{"formula": "Al1 Ba2 Cu1 Mn2 P4", "sg": "Pccm", "case": "transition: Néel", "xc": "r2SCAN fit to orders", "Weiss constant from a fit to ordered spin states [K]": -2548, "width of the magnon spectrum from mapping the energies of magnetic orders onto a spin model [meV]": 240, "spin-wave velocity vsw from exchange constants fitted to different magnetic orders [km s⁻¹]": 29.4}
{"formula": "IrSi3As3", "sg": "R3c", "xc": "r2SCAN", "atomic volume [Å^3/atom]": 18.8}
{"formula": "K2NiPtO6", "sg": "C2/c", "xc": "r2SCAN+U", "largest site-resolved magnetic moment [μ_B]": 0.46, "saturation magnetization [T]": 0.00, "energy by which FM order is favored over the best competing order [meV per magnetic atom]": -2}
{"formula": "Cs1 Ge1 Lu1 S4", "sg": "R-3", "xc": "r2SCAN+rVV10", "crystal density [g/cm^3]": 3.82, "energy above the convex hull of competing phases [meV/atom]": 89, "cohesive energy [eV/atom]": 4.47}
{"formula": "CrVO4-type TiPO4", "sg": "Cmcm", "xc": "r2SCAN", "magnetic moment [Bohr magnetons per atom]": 0.00}
{"formula": "Hg1 O2 Tl2", "sg": "C2221", "xc": "r2SCAN+rVV10", "energy above the convex hull of competing phases [meV/atom]": 25}
{"formula": "MnBeGe", "sg": "P4/nmm", "xc": "r2SCAN", "formation enthalpy [eV/atom]": -0.01}
{"formula": "F6 In1 V1", "sg": "Imma", "xc": "r2SCAN+U", "crystal density [g/cm^3]": 2.99, "energy above the convex hull of competing phases [meV/atom]": 24}
{"formula": "Al1 Ga1 Li2 S4", "sg": "Pc", "xc": "PBE", "atomic volume [Å^3/atom]": 20.4}
{"formula": "Fe2 Ge1 N3", "sg": "Cmc21", "case": "double counting: following, kelvin: 600", "xc": "PBEsol+DMFT at 600 K, paramagnetic", "DMFT gap in the paramagnetic phase [eV]": 0.0, "maximum persistent local magnetic moment along one axis in the paramagnetic state (DMFT) [μ_B]": 4.0, "highest DMFT-calculated instantaneous local moment along the quantization axis [μ_B]": 4.03}
{"formula": "Te2 Tl1 Y1", "sg": "R-3m", "xc": "r2SCAN+rVV10", "crystal density [g/cm^3]": 6.65, "energy above the convex hull of competing phases [meV/atom]": -54, "observed": "density = 6.49 g/cm³ (α-NaFeO2 type, X-ray density)"}
{"formula": "Al1 Cu1 O4 Sr2", "sg": "P4/mmm", "xc": "r2SCAN+rVV10", "atomic volume [Å^3/atom]": 13.5}
{"formula": "Ga3 N1 O3", "sg": "R-3m", "xc": "r2SCANh", "formation enthalpy [eV/atom]": -1.65}
{"formula": "MnCo3P2", "sg": "Pmn21", "xc": "PBE", "atomic volume [Å^3/atom]": 11.0}
{"formula": "Bi9 Cl11 O8", "sg": "P-1", "case": "spin polarization neglected", "xc": "r2SCAN+rVV10", "crystal density [g/cm^3]": 6.62, "cohesive energy [eV/atom]": 3.58}
{"formula": "Al1 Fe2", "sg": "P-3m1", "xc": "r2SCAN", "formation enthalpy [eV/atom]": -0.23}